{"compound": "Cu2HgSnTe4", "space_group": "I-4", "method": "HSE06 hybrid DFT", "theoretical smallest direct gap [eV]": 0.328}
{"compound": "double perovskite LiBa₂O₆I", "method": "DFT-LDA", "volume [Å^3/atom]": 13}
{"compound": "Co6Ni2AgAl6", "space_group": "Fmmm", "method": "N12", "density of states within about 0.4 eV of the Fermi energy [states/eV per atom]": 0.789, "spin polarization near EF [%]": -42.94, "maximum atom-resolved spin moment [Bohr magnetons]": 1.130}
{"compound": "VAg₈", "space_group": "I4/mmm", "system": "spins ferromagnetic", "method": "DFT (PBEsol)", "magnetization M [μB per atom]": 0.4}
{"compound": "Mg₄SeSTe₂", "space_group": "Ama2", "method": "HSE06 hybrid DFT", "ΔHf [eV atom⁻¹]": -1.2}
{"compound": "Sr₂HfZrP₄", "space_group": "P1̄", "method": "MACE-MPA-0 (machine-learned potential)", "bulk modulus K [GPa]": 79}
{"compound": "Cr2FeN", "space_group": "P63/mmc", "method": "r2SCAN meta-GGA", "C33 [GPa]": 579.3, "C44 [GPa]": 93.83, "polycrystalline Poisson's ratio ν (Hill average)": 0.306, "longitudinal wave velocity of the polycrystalline aggregate [km s⁻¹]": 7.942, "polycrystalline shear wave velocity [km s⁻¹]": 4.202, "θD from elastic constants [K]": 659.3}
{"compound": "ordered Sn₀.₅Ge₀.₅O₂", "space_group": "Cmmm", "system": "+2.4% biaxial strain in the (100) plane, other dimensions held", "method": "DFT (PBEsol)", "conduction-band effective mass [m_e]": 0.15}